Compound, Space group, System, Method, Remark, Result
TaN, "Fm-3m, #225", "freestanding [111]-oriented nanowire, 0.65 nm in diameter,, modeled as a periodic Ta12N12 cell of 24 atoms", PBEsol on rescaled r2SCAN geometries, partly reconstructed from the ideal cut; functionals differ widely on its moments, max. site magnetic moment 0.00 μB
α-cristobalite SiO2(101) with 4.9 single silanols per nm², -, "etch step (*O)2SiF2 + HF(g) + NH3(g) → (*O)SiF3 + *OH + NH3(g) (HF breaking the Si-O back bond, with NH3 as the proton's relay; once the site has reacted with 1 HF), 1.63 nm² cell", transition-state theory on ωB97M-V//r2SCAN+rVV10, r2SCAN+rVV10 missed its lab check on barriers; a higher saddle may lie on the way; the products lie above the transition state, "base-10 logarithm of the forward rate constant in s⁻¹ at 25 °C, with the adsorbed state as the initial state 4.5; base-10 logarithm of the forward rate constant in s⁻¹ at 250 °C, with the adsorbed state as the initial state 8.2; base-10 logarithm of the forward rate constant in s⁻¹ at 600 °C, with the adsorbed state as the initial state 10.3"
V_O in a-In-Ga-Zn-O (In:Ga:Zn = 3:2:1), -, S1 (174-atom structural model), HISS + transition-state theory with r2SCAN prefactors, a learned potential made the glass; not checked against measurements, "common logarithm of the defect's effective diffusion coefficient in cm² s⁻¹, 100 °C, E_F = E_C, trapping at charge 0 included -24.1; common logarithm of the defect's effective diffusion coefficient in cm² s⁻¹, 200 °C, E_F = E_C, trapping at charge 0 included -19.1; common logarithm of the defect's effective diffusion coefficient in cm² s⁻¹, 300 °C, E_F = E_C, trapping at charge 0 included -15.9; common logarithm of the defect's effective diffusion coefficient in cm² s⁻¹, 400 °C, E_F = E_C, trapping at charge 0 included -13.6"
a-InGaO (In:Ga = 1:2), -, "O atom (bonded to 2 In and 2 Ga; 3.11 Å from the defect) at an O vacancy holding two H (charge 0; as two H on metals; the missing O was bonded to 2 In and 1 Ga; nearest metals Ga at 1.9 Å, Ga at 2.7 Å, In at 2.9 Å, Ga at 3.2 Å and In at 3.3 Å)", HSE06 on r2SCAN geometries, such values missed their lab check; a learned potential made the glass, ¹⁷O quadrupole coupling constant (C_Q) 3.37 MHz
bare AlN(10-10) surface, -, "ordered monolayer of the alcohol C8H18O (R-OH → RO* + H*, R = octyl, H* on a surface anion)", rev-vdW-DF2, "not checked against measurements; a small difference, which magnifies errors", "incremental reaction energy per added molecule (2.59 → 3.24 nm⁻², negative if exothermic) -3.9 eV; incremental reaction energy per added molecule (3.24 → 4.32 nm⁻², negative if exothermic) -3.6 eV"
"p(2×2)-reconstructed Si(100) (initially bare, buckled dimers) after an uptake of 13.5 F atoms nm⁻²", -, "one impact of a neutral 25 eV Xe atom, normal incidence, impact parameter 0.72 Å to F (1.0 Å above the top) and 1.81 Å to Si (0.2 Å below the top), slab at 0 K", RPBE on r2SCAN geometries, "not checked against measurements; a longer run might end differently; one trajectory, not a mean", residual energy change ΔE (relaxed slab and departed species at rest minus unperturbed slab and free projectile) 3.81 eV
pristine Pd(111), -, "O atom (in OH; bonded to H, and to 3 Pd of the surface) of the adsorbed product of the step H2O → OH* + H* (H2O dissociates at a bond to H), at a coverage of 0.95/nm²", r2SCAN ΔSCF on r2SCAN+rVV10 geometries, not checked against measurements; the product may have lower forms, "shift in O 1s core ionisation energy (binding energy plus adsorbate-free surface work function) relative to oxygen attached to 2 H in H2O gas -4.11 eV; O 1s binding-energy shift excluding final-state relaxation, with the pre-adsorption surface work function added (reference: O bonded to 2 H in gas-phase H2O) 1.43 eV; final-state (FS) term of the O 1s CLS (ref. O bound to 2 H in H2O gas, adsorbate-free surface WF added) -5.54 eV"
amorphous form of InGaZnO4, -, "Zn atom (bonded to 5 O; 3.92 Å from the defect) at an O vacancy with one H 2.7 Å away (charge -1; as H on metal; the missing O was bonded to 1 In and 3 Zn; the metals nearest to the vacant site are In at 1.4 Å, Zn at 2.2 Å, Zn at 2.4 Å, Zn at 3.0 Å and In at 3.2 Å)", r2SCAN, "such values missed their lab check; a learned potential made the glass; metals trap two of the electrons, and in HSE06 such forms are almost never as stable as charge +1; includes a lasting rearrangement of the glass", ⁶⁷Zn NMR quadrupolar coupling parameter C_Q 25.9 MHz; quadrupolar asymmetry parameter η_Q 0.62
bond scission CH3CH2I(a) → CH3CHI(a) + H(a) on Ru(0001) with an ethylbenzene adlayer of 1.3 molecules/nm², -, "1.59 nm² cell, PhEt: ethylbenzene", harmonic transition-state theory on optB88-vdW//rev-vdW-DF2, the same calculation in rev-vdW-DF2 missed its lab check on clean surfaces' barriers; any barrier to entering the layer is left out; further bonds break past the saddle, "log10 of the probability of reaction per impinging gas molecule at 300 °C, provided the layer does not block it -3.6"
bare GaSb(110) surface, -, "etch step (*Cl)(*SbH)GaCl2 → the surface without it + GaCl3(g) (GaCl3 leaving; once the site has reacted with 3 HCl), surface unit cell of 1.58 nm²", rev-vdW-DF2//r2SCAN+rVV10, not checked against measurements; no saddle was found, activation barrier 1.25 eV
an N vacancy near the interface of Al2O3 on Al0.25Ga0.75N(0001), -, "0.9 Å into the Al0.25Ga0.75N from interface 2, the N face, (000-1), of Al0.25Ga0.75N against Al2O3, total charge +2, reaction: H in the N vacancy → the vacancy + H on a nearby anion", r2SCAN, one path at one site in one model; the products have a lower arrangement; only H's modes are counted; not checked against measurements, ZPE correction to the forward barrier (H) -0.016 eV; ZPE correction to the forward barrier (D) -0.011 eV; ZPVE correction to the reverse reaction barrier with H -0.161 eV; zero-point energy correction to the reverse barrier for deuterium -0.114 eV; ΔZPE of reaction for H 0.145 eV; ZPE correction to ΔE_rxn with D in place of H 0.103 eV
fifth intermediate in the aqueous cleavage of the Si-N bond of Si(OSiH3)(NH2)2-NHSiH3 (a cluster model of silicon oxynitride) by two HF, -, "3 further explicit waters, etchant at 1 mol/L, its parts already together, associative path; at this point: adduct", ωB97M-V/SMD//B3LYP-D4, -, Wiberg bond index (WBI) for the Si-N bond to the departing group 0.46; IAO net charge q(Si) of the central atom 1.81 e; leaving-nitrogen IAO charge -0.94 e; WBI of the newly formed Si–F bond 0.48
amine-functionalized monoclinic HfO2(001) bearing 3.8 bridging NH2 and 3.8 bridging OH groups per square nanometer, -, "N atom (bonded to 2 C and Hf, and to Hf of the surface) of intact adsorbed Hf(NMe2)4, at a coverage of 0.95/nm²", r2SCAN on r2SCAN+rVV10 geometries, "the surface is metastable, as it has a lower form; at best metastable, as a reacted form is lower", "ground-state partial charge on N from Bader analysis -1.28 e; Bader charge of N with the core hole (hole charge included) -1.21 e; number of electrons gained by the adsorbate on core-hole formation from Bader analysis, which overestimates the charge transfer 0.20"
wurtzite GaN, P63mc, "Mn on Ga's site next to Zn on Ga's site, charge +1, spin 1, about Cs symmetry, nucleus: Mn with 4 N at 1.75 to 1.83 Å, part of the defect and with the most spin", r2SCAN on HSE06 geometries, "transition-metal guests' couplings missed their lab check; the orbital term is left out, and may be large", isotropic hyperfine constant a of ⁵⁵Mn -58.2 MHz; axial hyperfine constant b(⁵⁵Mn) (A∥ = A_iso + 2b) -12.8 MHz
GaAs, -, "substitutional Mo on the Ga site (Mo(Ga)), net spin moment: 1 μB for charge 0, 0 μB for charge -1", DD-r2SCAN + one-dimensional multiphonon theory with HSE06 coupling, "the spin is unsure; other routes probably dominate; depends on where the coupling is taken; such values missed their lab check badly, and real capture can be far faster", σ_n(T = 300 K) for direct multiphonon capture of an electron at a defect of charge 0 1.9e-20 cm²
transition state of the gas-phase protolysis Ti(N(CH3)2)2Cl2 + CH3OH → Ti(N(CH3)2)2(CH3O)Cl + HCl, -, on the S = 0 spin surface, ωB97X-D3(BJ), -, length of the developing hydrogen–chlorine bond 1.51 Å; Mayer bond order (MBO) of the H–Cl bond being formed 0.58
substitutional niobium on an tungsten site in a-Ru46W28N26, -, site-averaged, RPBE on r2SCAN geometries, not checked against measurements; a learned potential made the glass; only 2 sites gave a value; sites were chosen for an easy hop of the host's atom, binding energy to a neighboring W vacancy (positive = attractive) -0.16 eV; migration barrier into a neighboring W vacancy 0.95 eV; activation energy offset from tungsten self-diffusion by vacancy hopping (migration energy difference minus vacancy binding energy) -0.20 eV
normal Si-Si bond with an extra F atom near the interface of SiO2 on the (001) face of relaxed Si0.25Ge0.75, -, 0.7 Å from interface 2 on the Si0.25Ge0.75 side, HSE06, one site in one model; the passivant doesn't stay bonded at the defect; the defect moves or rebonds away from this site; this method missed its lab check, thermodynamic charge-state transition energy (+1/-1) from the valence band top of Si0.25Ge0.75 0.14 eV
2H-MoSe2, -, substitutional Fe on the Mo site (Fe(Mo)), DD-RSH-CAM, "unreliable, as a larger cell changes the relaxation energy greatly; this method missed its lab check on levels", Franck–Condon shift for electron capture at charge 0 0.03 eV
CO adsorbed on a bare TaC(100) slab, -, "molecular adsorption, coverage 0.78 nm⁻²", r2SCAN+rVV10, this method missed its lab check, "adsorption energy, defined as E(adsorbate/surface) − E(surface) − E(free adsorbate) -1.27 eV"
a-GaZnO (Ga:Zn = 1:5), -, "Zn atom (bonded to 5 O; 3.99 Å from the defect) at an O vacancy (charge 0; the missing O was bonded to 1 Ga and 2 Zn; nearest metals Zn at 1.6 Å, Zn at 1.6 Å, Ga at 2.4 Å, Zn at 2.7 Å and Zn at 2.8 Å)", r2SCAN, not checked against measurements; a learned potential made the glass; with the core hole its sign may differ, initial-state contribution to the Zn 1s binding energy shift from the average over Zn atoms in the defect-free film 0.16 eV; initial-state Zn 1s core-level shift (CLS) from the same atom's binding energy in the pristine structure 0.11 eV
"initially bare Au(111), after adsorbing 4.6 O per nm²", -, "reaction 1/2 O2(g) → O(surface), 0.87 nm² cell", RPBE//r2SCAN+rVV10, "r2SCAN+rVV10 missed its lab check; a rebuilt layer, which a real surface needn't reach", "cumulative average reaction energy up to this coverage, starting from zero 0.37 eV; average reaction energy from 3.4 per nm² to this coverage 0.72 eV"
Cu, "Fm-3m, #225", "brittle cleavage along a (111) sheet of In solutes occupying Cu lattice sites, In at the cleaved surface after relaxation, In areal density 9.04 nm⁻², i.e. 1 per 2 in-plane primitive cells, uncharged cell, interlayer spacing 2.06 Å at the cut", r2SCAN, -, work function φ (of the face with In) 4.0 eV
4H-SiC, "P6_3mc, #186", "complex of a vacant C site and substitutional P on the Si site (Va(C)–P(Si)), quasi-cubic (k) C and Si sites, total magnetic moment 0 μ_B for q = +1 and 1 μ_B for q = 0, metastable configuration for q = +1", HISS, "the carrier changes its orbital on the way; such barriers missed their lab check, and real ones can be far lower", "Marcus activation energy for electron capture by the defect in charge state +1 0.22 eV; Marcus hole-capture barrier, q = 0 1.39 eV"